Calculated properties

Within r²SCAN+rVV10 with HSE06 band edges, a Nb$_4$N$_5$(100) [I4/m]/InN(0001)B [P6$_3$mc] stack, coincidence cell 2 (remark: this method failed a lab check: a barrier's change between two metals on one substrate) is found to have an n-type Schottky barrier height of -0.856 eV and a p-type Schottky barrier height of 1.54 eV.

the LaPt–a-SiO$_2$ interface was studied in r²SCAN with HSE06 band edges (remark: a learned potential made the glass; doubtful), where its p-type Schottky barrier height equals 6.21 eV.

Within r²SCAN+rVV10, CuHg$_2$Te$_3$ (Imm2) is found to have a crystallographic density D$_x$ of 7.65 g/cc, an energy relative to competing phases of 22 meV/atom, an E$_{coh}$ per atom of 2.30 eV per atom and a total DOS at the Fermi energy of 0.44 per eV per atom.

a GaSe(0001) [P$\bar{6}$m2]/BaO$_2$(001) [I4/mmm] junction was studied in r²SCAN+rVV10 with HSE06 band edges, where its band offset VBM(GaSe) − VBM(BaO$_2$) equals 0.391 eV and its band offset CBM(GaSe) − CBM(BaO$_2$) equals -1.69 eV.

C(110) [Fd$\bar{3}$m] deposited on MoO$_3$(100) [Pnma] was studied in r²SCAN+rVV10, where its work of separation equals 0.351 J m-2 and its minimum interfacial distance equals 1.39 Å.

Within r²SCAN+rVV10 with HSE06 band edges, Im-3m Fe(110) on Fd-3m MgAl2O4(110) (remark: this method failed a lab check: a barrier's change between two metals on one substrate) is found to have an n-type Schottky barrier height of 3.02 eV and a p-type Schottky barrier height of 4.25 eV.

Within r²SCAN+rVV10, Mo(110) [Im$\bar{3}$m] deposited on BaTiO$_3$(100) [P4mm] (remark: this method failed a lab check: work of separation) is found to have a work of separation of 2.27 J m-2.

a Re(10$\bar{1}$0) [P6$_3$/mmc]/GdAlO$_3$(110) [Pnma] stack was studied in r²SCAN+rVV10 with HSE06 band edges (remark: this method failed a lab check: a barrier's change between two metals on one substrate; 4f levels left out), where its n-type Schottky barrier height equals 2.95 eV and its p-type Schottky barrier height equals 3.88 eV.